Simulation summary

Task: estimate the scalar-relativistic Hartree-Fock result for a neutral Rh atom interacting with a neutral In atom in vacuum (lowest-energy state found, with respect to the isolated atoms) (remark: not checked against measurements).
Answer: pair interaction energy at an interatomic distance of 0.35 Å 8602.9 eV, pair interaction energy at an interatomic distance of 0.4 Å 5914.5 eV, pair interaction energy at an interatomic distance of 0.45 Å 4253.7 eV, pair interaction energy at an interatomic distance of 0.5 Å 3158.6 eV, pair interaction energy at an interatomic distance of 0.6 Å 1808.9 eV and pair interaction energy at an interatomic distance of 0.7 Å 1033.9 eV

Q: What does r²SCAN with spin–orbit coupling give for LaPdAs (space group P63/mmc) (r2SCAN structure)?
A: The ballistic-limit conductance per cross-sectional area, current crossing the (0001) plane is 0.0249 ×10¹⁵ S/m², the ballistic-limit conductance per cross-sectional area, current crossing the (10-10) plane is 0.0634 ×10¹⁵ S/m², the ballistic-limit conductance per cross-sectional area, current crossing the (11-20) plane is 0.0630 ×10¹⁵ S/m² and the ballistic-limit conductance per cross-sectional area, current crossing the (10-11) plane is 0.0588 ×10¹⁵ S/m².

Q: What does B2GP-PLYP-D3(BJ)//ωB97X-D3(BJ) give for the gas-phase dissociative electron attachment e⁻ + GaCl2(NHtBu) → GaCl2 + NHtBu⁻ (remark: not checked against measurements)?
A: The 0 K thermochemical limit for the reaction is 2.81 eV.

Task: estimate the r²SCAN result for the H–H complex (H_i–H_i) in tungstenite (WS2) (space group P63/mmc, #194) (2H polytype, at the measured lattice, charge 0, C2h symmetry, local vibrational mode: the 4th highest of 5, mainly a rattling of the whole H2 molecule).
Answer: wave number within the harmonic approximation 657 cm⁻¹ and harmonic vibrational frequency of the doubly deuterated defect (both H → D) 497 cm⁻¹

Task: estimate the transition-state theory with Eckart tunneling on r²SCAN-D4//ωB97X-D3(BJ) result for the gas-phase protolysis RhCl(CO)2 + (CH3)2NNH2 → Rh(CH3N(CH3)NH)(CO)2 + HCl (remark: the same calculation in ωB97M-V missed its lab check on rates; overstated, as the saddle lies below the reactants; the pair may be trapped as a complex).
Answer: common logarithm of the high-pressure limiting rate coefficient in cm³ molecule⁻¹ s⁻¹ at 100 °C -9.5, common logarithm of the high-pressure limiting rate coefficient in cm³ molecule⁻¹ s⁻¹ at 200 °C -10.3, common logarithm of the high-pressure limiting rate coefficient in cm³ molecule⁻¹ s⁻¹ at 300 °C -11.3 and common logarithm of the high-pressure limiting rate coefficient in cm³ molecule⁻¹ s⁻¹ at 400 °C -12.0

Task: estimate the r²SCAN ΔSCF on r²SCAN+rVV10 geometries result for a surface Al atom (bonded to 6 Ni and 4 Al, and to F of the adsorbate; 0.1 Å above the adsorbate-free surface's top heavy atom) beside intact adsorbed SiMe3F on pristine NiAl (110) facet (coverage = 1.08/nm2) (remark: its lab check passed, but had no case like this; its calibration, in a metal, may not carry over).
Answer: Al 2p3/2 XPS peak position on a Fermi-referenced binding-energy scale calibrated with one measured line 72.85 eV

Q: What does ωB97X-D3(BJ) give for gaseous ZrCp(OH)⁺ (doublet, cation of: (cyclopentadienyl)(hydroxo)zirconium)?
A: The zero-point energy correction is 2.638 eV.

Task: estimate the HSE06 on r²SCAN geometries result for a Zn atom (bonded to 4 O; 2.44 Å from the defect) at an O vacancy holding two H (charge +2; as one H on metal and a hydroxyl; the missing O was bonded to 2 In and 2 Zn; nearest metals Zn at 2.0 Å, In at 2.1 Å, In at 2.6 Å, Zn at 3.0 Å and Zn at 3.0 Å) in amorphous ternary oxide containing indium and zinc in a mole ratio of 1 to 2 (remark: such values missed their lab check; a learned potential made the glass).
Answer: ⁶⁷Zn quadrupolar coupling constant C_Q 21.0 MHz

Q: What does ωB97M-V//ωB97X-D3(BJ) give for the gas-phase dissociative ionization e⁻ + GaMe(NiPr2) → Ga(NiPr2) + CH3⁺ + 2 e⁻ (remark: not checked against measurements)?
A: The 0 K thermochemical limit for the reaction is 10.74 eV.

Q: What does RPBE//rev-vdW-DF2 give for the reaction NH3* → NH2* + H* on Mo(110) precovered with 1.7 C6H6 per nm² (1.75 nm² cell) (remark: the clean surface's cell may differ in width)?
A: The transition-state energy relative to that on the clean surface, both referenced to the gas phase is 0.18 eV.

Q: What does r²SCAN+rVV10 give for a shorted capacitor of tetragonal (P4mm) PbTiO3 (001) between RuO2-ended SrRuO3(001) electrodes (17 cation planes thick, ending in PbO, cubic perovskite SrRuO3 strained to fit the film, abrupt single-domain model, with Sr in place of all the outermost cations at its top interface, polarized toward the top interface, planes counted from the interface that the polarization points away from) (remark: not checked against measurements)?
A: The out-of-plane polar displacement of cations relative to anions in cation layer 7 is 0.23 Å, the out-of-plane polar displacement of cations relative to anions in cation layer 8 is 0.19 Å, the out-of-plane polar displacement of cations relative to anions in cation layer 9 is 0.23 Å, the out-of-plane polar displacement of cations relative to anions in cation layer 10 is 0.19 Å, the out-of-plane polar displacement of cations relative to anions in cation layer 11 is 0.23 Å and the out-of-plane polar displacement of cations relative to anions in cation layer 12 is 0.19 Å.

Q: What does RPBE//rev-vdW-DF2 give for the reaction Ta(CO)* → Ta* + CO* on N-terminated ε-TaN(10-11) (remark: this method puts whole depositions too far uphill)?
A: The energy change of the surface reaction, each species adsorbed on its own is 1.08 eV.

Q: What does scalar-relativistic r²SCAN give for a neutral Al atom interacting with a neutral K atom in vacuum (in the lowest electronic state located)?
A: The splitting between the two lowest-energy electron configurations found (R = 2.8 Å) is 0.10 eV.

Task: estimate the PBE0-D3(BJ)//ωB97X-D3(BJ) result for gaseous Ir(C5Me5)(C2H4)2 (name: bis(ethylene)(pentamethylcyclopentadienyl)iridium) (remark: not checked against measurements).
Answer: vertical ionization energy 6.83 eV and adiabatic IE 6.41 eV

Q: What does PBEsol give for the fcc Cu(111) / Zr-terminated P6/mmm Zr4Al3(10-10) junction (listed bottom to top, common cell with 15:3 surface unit cells, peak strain 2.5%, successive crystals' close-packed directions rotated 16°) (remark: the same calculation in r2SCAN missed its lab check; an idealized interface)?
A: The work of adhesion between bottom Cu and top Zr4Al3 is 3.02 J m⁻².

Task: estimate the r²SCAN+rVV10 result for polar orthorhombic HfO2 (space group Pca2₁) ((001) film with ε_xx = ε_yy = -3% in the film plane, monodomain, index 1 for the long axis, index 3 for the polarization direction relative to fluorite).
Answer: piezoelectric tensor component e33 at fixed internal coordinates 0.69 C m⁻², internal-strain contribution to the piezoelectric constant e33 -1.20 C m⁻² and elastic stiffness coefficient C33, clamped-ion contribution 480 GPa

Task: estimate the ωB97X-D3(BJ) result for the transition state of the gas-phase reaction Si(CH3)2(N(CH3)2)2 + Si(NH2)4 → Si(CH3)2(N(CH3)2)(NHSi(NH2)3) + HN(CH3)2 (singlet path; second reactant: a molecular model of an amino group; surface modeled: silicon nitride).
Answer: breaking Si–N bond length 1.91 Å, order of the breaking silicon-nitrogen bond from Mayer analysis 0.72, breaking H–N bond length 1.57 Å, order of the breaking hydrogen-nitrogen bond from Mayer analysis 0.25, forming Si–N bond length 2.38 Å and forming-bond Si-N Mayer BO 0.39

Task: estimate the HSE06 result for the Hf–vacancy complex (Hf_Si–V_O) in alpha-quartz SiO2 (charge -1, spin 1/2, about C1 symmetry, nucleus: Hf with 3 O at 1.96 to 1.97 Å and 1 Si at 2.62 Å, part of the defect and with the most spin) (remark: a lower, rearranged state exists).
Answer: Voronoi spin population of the atom 0.540 electrons, s-orbital spin population in the atom's PAW sphere 0.004 electrons, N_p↑ − N_p↓ in the atom's PAW sphere 0.012 electrons and integrated d spin density inside the atomic PAW sphere 0.359 electrons

Q: What does PBE0-D3(BJ)/SMD//B3LYP-D4 with no outer waters and a literature proton hydration energy give for the aqueous equilibrium [Bi(H2PO4)(H2O)7]²⁺ ⇌ [Bi(H2PO4)(OH)(H2O)4]⁺ + 2 H2O + H⁺ (ligand, in any protonation state: phosphate) (remark: the same calculation in ωB97M-V/SMD missed its lab check; the method's mean absolute error on like measurements is 4.1 log units)?
A: The −log₁₀ K_a (T = 25 °C) is -1.9.

Q: What does ωB97M-V//ωB97X-D3(BJ) give for the gas-phase dissociative ionization e⁻ + IrCp(NCMe) → Ir(NCMe)⁺ + Cp + 2 e⁻ (NCMe: acetonitrile) (remark: not checked against measurements)?
A: The 0 K thermochemical limit for the reaction is 10.14 eV.

Task: estimate the r²SCAN result for an O vacancy holding two H in amorphous In-Ga-Zn oxide (In:Ga:Zn = 3:2:1) (remark: a learned potential made the glass; not checked against measurements).
Answer: σ(ΔE) over sites per H for vacancy filling from H2(g), q_empty = 0, q_filled = 0, E_F = E_CBM 0.23 eV and σ(ΔE) over sites per H for vacancy filling from H2(g), q_empty = +2, q_filled = 0, E_F = E_CBM 0.27 eV

Task: estimate the r²SCAN-D4//ωB97X-D3(BJ) result for the gas-phase dissociative electron attachment e⁻ + InMe(nPr) → InMe + nPr⁻ (remark: not checked against measurements).
Answer: 0 K thermochemical limit for the reaction 1.10 eV

Task: estimate the r²SCAN molecular dynamics result for one impact of a neutral 6.8 eV Xe atom on bare Pt(111) surface (impact at 30° to the surface normal on a slab at 0 K, incoming line at perpendicular distances of 0.92 and 1.86 Å from two uppermost Pt atoms, depth positive below the highest host atom and negative above) (remark: one trajectory, not a mean).
Answer: slab kinetic energy at 347.8 fs 2.07 eV

Q: What does optB88-vdW//rev-vdW-DF2 give for the elementary step CH2NH2* + * → CH2NH* + H* on tetragonal MoSi2(112) with Si termination (remark: the same calculation in rev-vdW-DF2 missed its lab check; the surface itself rearranges)?
A: The activation energy from the adsorbed reactant is 1.10 eV.

Q: What does r²SCAN+rVV10 give for the reaction Si-CH3 + CH3OH → Si-OCH3 + CH4 of one molecule with one Si-CH3 bond in organosilicate glass (SiCOH) with two methyl groups to three Si (modelled as Si27C18O45H54) (at one 1.83 Å bond picked as typical, with the attacked Si bonded to 3 O and 1 C, and the leaving C to 3 H and 1 Si at angles of 108°, 111° and 113° to the bond, in the product) (remark: the glass is a bond-switching model)?
A: The Si–O_mol distance at the attacked Si is 1.62 Å.

Q: What does PBEsol + Boltzmann transport with a constant mean free path give for ScNi4Sn (space group F-43m, #216) (r2SCAN-relaxed structure) (remark: the same calculation in r2SCAN missed its lab check)?
A: The ordinary Hall coefficient R_0 in the weak-field limit at 295 K (negative for electron-like carriers) is -0.454 ×10⁻¹⁰ m³/C.

Q: What does ωB97M-V without VV10//ωB97X-D3(BJ) give for gaseous Mo(CO)(PMe3) (name: carbonyl(trimethylphosphine)molybdenum) (remark: not checked against measurements)?
A: The isotropic static electronic polarizability is 21.1 Å^3.

Task: estimate the PBE0-D3(BJ)/SMD//B3LYP-D4 result for the aqueous cleavage of the Si-O bond of Si(OH)2-O in the ring Si(OH)2O(SiH2O)4 (a cluster model of SiO2) by F⁻ (explicit solvation by 3 further H2O, 1 mol dm⁻³ etchant, by an associative mechanism) (remark: this method missed its lab check).
Answer: free energy of the pre-reaction complex with respect to the isolated reactants at 25 °C 6.9 kJ mol⁻¹, activation free energy from the separated reactants to the first transition state (Si–F bond formation) at 25 °C 29.6 kJ mol⁻¹, free energy of the adduct intermediate relative to the isolated reactants at 25 °C 20.7 kJ mol⁻¹, Gibbs energy at 25 °C of the second transition state, where the silicon–oxygen bond breaks, referenced to infinitely separated reactants 57.8 kJ mol⁻¹ and Gibbs free energy change from the separated reactants to the product complex at 25 °C 21.8 kJ mol⁻¹

Q: What does r²SCAN+rVV10 with spin–orbit coupling give for Pt interstitial inside the layer of free-standing monolayer 1T-PtSe2 (remark: the same atoms are lower as another defect; such values missed their lab check)?
A: The transition level ε(1+/0) measured from the VBM is 0.08 eV, the transition level ε(1+/0) measured down from the CBM is 1.31 eV, the charge-state transition energy E(+1/0) on the absolute vacuum scale is -5.67 eV, the transition level ε(0/1-) measured from the VBM is 1.14 eV, the transition level ε(0/1-) measured down from the CBM is 0.26 eV and the charge-state transition energy E(0/-1) on the absolute vacuum scale is -4.62 eV.

Q: What does ωB97X-D3(BJ) give for gaseous YS (name: yttrium monosulfide)?
A: The zero-point energy correction is 0.033 eV and the harm. freq. is 531 cm⁻¹.

Q: What does HSE06 ΔSCF on r²SCAN+rVV10 geometries give for a surface Al atom (bonded to 3 N, and to F of the adsorbate; 0.1 Å above the adsorbate-free surface's top heavy atom; Al-N 1.84 to 1.91 Å, Al-adsorbate F 1.71 Å; one of 2 alike) beside reacted WF6 (split into F4W (on Al and N) and 2 × F (on Al)) on bare AlN(10-10) (coverage 1.08 per nm²) (remark: its lab check passed, but had no case like this; other products may be lower)?
A: The Al 2p3/2 core-level shift with respect to the substrate line is 1.01 eV.

Task: estimate the r²SCAN result for La-site Rh (Rh_La) in A-La2O3.
Answer: net atomic charge of Rh from Bader analysis, defect charge state -2 0.47 e and net atomic charge of Rh from Bader analysis, defect charge state -4 -0.35 e